Sc2Ni9Sn [P4/mmm]
functional: r2SCAN meta-GGA
plasma frequency: 2.81 eV
RMS Fermi velocity: 2.20 ×10⁵ m/s
ρ0 × λ: 18.0 ×10⁻¹⁶ Ω m²
lowest plasma frequency ωp: 2.40 eV
maximum plasma frequency: 2.99 eV
product of bulk resistivity and mean free path (ρ0λ) along the optimal axis: 15.7 ×10⁻¹⁶ Ω m²